Simulation summary

* triclinic C4H8N16O2 (#2): r²SCAN+rVV10 mean electron effective mass 12.00 electron masses
* orthorhombic BiInS3 (#62): r²SCAN+rVV10 mean electron effective mass 0.41 electron masses
* cubic HfTcPtAl (#216): r2SCAN meta-GGA mean electron effective mass 0.18 electron masses
* monoclinic AgCuF3 (#12): r2SCAN meta-GGA mean electron effective mass 8.20 electron masses
* orthorhombic Na3AuO2 (#72): r2SCAN meta-GGA mean electron effective mass 1.30 electron masses
* hexagonal EuReH9 (#194): r2SCAN meta-GGA mean electron effective mass 1.20 electron masses
* GeSeF (C2/m): r²SCAN+rVV10 mean electron effective mass 0.83 electron masses
* monoclinic K2La2PaS6 (#12): r²SCAN+rVV10 mean electron effective mass 3.30 electron masses
* FeReF6 (C2/m): r²SCAN+U mean electron effective mass 10.00 electron masses
* Na2(SH)I (P21/m): r2SCAN meta-GGA mean electron effective mass 0.32 electron masses
* monoclinic C26H36N2O10Zn (#5): r²SCAN+rVV10 mean electron effective mass 13.00 electron masses
* hexagonal Ba3CaFe2O9 (#194): r²SCAN+U mean electron effective mass 7.70 electron masses
* triclinic La3NiGeS7 (#1): r2SCAN meta-GGA mean electron effective mass 15.00 electron masses
* monoclinic C12H14Cl2N2Sn (#14): r²SCAN+rVV10 mean electron effective mass 5.70 electron masses
* triclinic Fe2Ti3V(PO4)6 (#1): r²SCAN+U mean electron effective mass 46.00 electron masses
* Rb3LiMn2Br8 (P-3m1): r²SCAN+U+rVV10 mean electron effective mass 0.57 electron masses